PBEsol gives Sr2SeH2 [I4/mmm] a wavenumber of the lowest-lying optical phonon at the Brillouin zone centre (negative if imaginary) of 99.52 cm-1, an average ε∞ of 5.226, a long-wavelength index of refraction (isotropic average) of 2.286 and a birefringence Δn (ne − no) of 0.019.
optB88-vdW predicts that BaMgAl [I4/mmm] has a volume of 31.5 A^3/atom.
r2SCAN+D3(BJ) gives Ba2Bi2O7 [Imma] a volume of 16.3 A^3/atom.
r2SCAN gives MgZr2Si [P4/mmm] a ρ of 5.064 g/cm3, an avg. NN distance rNN of 2.994 angstrom, a cell parameter a of 4.299 angstrom, a lattice constant c of 4.167 angstrom and a mean distance between the silicon site and the 12 closest atoms of 3.009 angstrom.
N12 gives Ca6S5 [C2/m] a formation enthalpy of -1.78 eV atom⁻¹.
MS0 predicts that K2OsO2Br2Cl2 [Fmmm] has a formation enthalpy of -1.26 eV atom⁻¹.
PBEsol gives BaCaMg2 [P4/mmm] a compression modulus of 21 GPa.
GFN1-xTB (tight binding) gives Ga4AlP4Sb [Imm2] a volume of 23.1 A^3/atom.
r2SCAN predicts that SrPt3Al2 [P6/mmm] (remark: without LO-TO splitting) has a highest phonon wavenumber at q = 0 (without LO–TO splitting) of 372 cm-1.
LDA gives GaAl2P3 [P3m1] (+3% [0001] uniaxial strain) a calculated bandgap of 1.28 eV.
PET-OMAD-S (machine-learned potential) gives NbPt2Al3 [P4/mmm] an isotropic shear modulus μ (Hill approximation) of 55.35 GPa, a Young's modulus (Voigt–Reuss–Hill average) of 149.9 GPa, a second-order elastic constant C11 of 225.2 GPa, a second-order elastic constant C12 of 136.6 GPa, a second-order elastic constant C13 of 152.8 GPa and a second-order elastic constant C33 of 204.7 GPa.
r2SCAN predicts that CdZn3Se2Te2 [Cm] (under biaxial strain of +2.4% in the (001) plane) has a wavenumber of the lowest-lying optical phonon at the Brillouin zone centre (negative if imaginary) of 41.17 cm-1.